{"formula": "monoclinic Hf2MoTi2S5Se5", "sg": "Cm", "xc": "rVV10", "remark": "doubtful: the cell and its end members may not have kept one structure", "enthalpy of mixing ΔH_mix from the Cm end members Hf3Ti2S5Se5 and Mo3Ti2S5Se5 [meV/atom]": 30.98}